When a neutral vacant Sn site (4-fold site) in AgRh₄Sn₃Sr₂ [P4̄m2] (supercell size: 30 atoms) is calculated with r²SCAN, the density of states within about 0.4 eV of the Fermi energy is 0.415 states/eV per atom.